Q: What does r2SCAN meta-GGA give for Pd6Mg2La3 [Im-3m]?
A: The normalized volume derivative of the magnetic moment, (V/M)(dM/dV) is -3.45 and the inverse volume compressibility is 73.1 GPa.

Q: What does r2SCAN meta-GGA give for AlPdGd [Pnma]?
A: The normalized volume derivative of the magnetic moment, (V/M)(dM/dV) is 0.06 and the inverse volume compressibility is 98.9 GPa.